Computed values

At the DFT-r2SCAN level, Mn3IrRhSe8 [Cm] (remark: not the ground state) shows an average distance d_avg from Rh to the 6 nearest atoms of 2.506 angstrom and an average distance d_avg from Ir to the 6 nearest atoms of 2.505 angstrom. At the DFT-HSE06 level, a (100) film of Pd5Ni7 (about 12 Å thick ({10-12} on the underlying hexagonal axes), with Ge for the outermost Pd) shows a magnetization M of 0.63 μB per atom. At the DFT-r2SCAN level, the (100) surface of CsAgBr2 [P4/nmm] (10.4 Å film) shows a surface energy of 0.18 J/m2. According to DFT-HSE06, a (010)-oriented surface of ordered In0.75Ga0.25P0.25As0.75 [Cm] (8.4 Å thick) has an electron affinity (EA) of 3.74 eV. According to DFT-PBEsol, a neutral La self-interstitial in La2Pd4Zn3In [P-4m2] (pure-element reservoirs, 30-atom supercell) (remark: doubtful: the cell's symmetry or starting geometry may have kept it from a lower structure) has a defect formation energy of 2.59 eV. According to DFT-PBEsol, the (100) surface of Rb2GeClBr3 [Immm] (5.2 Å film) has an IP of 4.77 eV. At the r2SCAN+D3(BJ) level, a neutral S self-interstitial in Ta2ReS5Se [Cm] (pure-element reservoirs, 36-atom supercell) shows a defect formation energy of 2.13 eV. According to HSEsol, the (010) surface of MgCd3SSe3 [Cm] (6.4 Å film) (remark: doubtful: it includes the strain energy of another functional's geometry) has a surface energy of 0.41 J/m2. According to rVV10, Mo3S2Se3Te [Cm] has a lowest zone-center optical phonon frequency (negative if imaginary) of 89.19 cm⁻¹. According to DFT-PBEsol, a (11-20)-oriented surface of BaCoF6 [R-3m] (10.9 Å thick) has a magnetization M of 0.12 μB per atom. At the PET-OMat-S (machine-learned potential) level, a (10-10)-oriented surface of La2Rh3Zn [P6_3/mmc] (14.5 Å thick) shows a surface energy of 1.07 J/m2. According to DFT-PBEsol, ordered Mg0.8Zn0.2Rh [P4/mmm] has a mean atomic volume of 14.3 Å³/atom. According to optB88-vdW, a Pd atom occupying an As lattice site in Cu3AsS4 [P-43m] (1 of 4 replaced) has a near-Fermi-level density of states (DOS, window half-width ≈ 0.4 eV) of 0.483 states/eV per atom. At the DFT-r2SCAN level, a (10-10)-oriented surface of La3PdGa3Ge2 [P-62m] (6.3 Å thick) shows a work function of 2.67 eV. According to DFT-HSE06, an Al atom occupying a Ge lattice site (site 2 of 6) in ordered Sn0.3Ge0.6Si0.1 [Cm] (1 of 18 replaced) has a near-Fermi-level density of states (DOS, window half-width ≈ 0.4 eV) of 0.140 states/eV per atom. At the OFR2 level, Hf2TaC2N [P3m1] shows a near-Fermi-level density of states (DOS, window half-width ≈ 0.2 eV) of 0.261 states/eV per atom.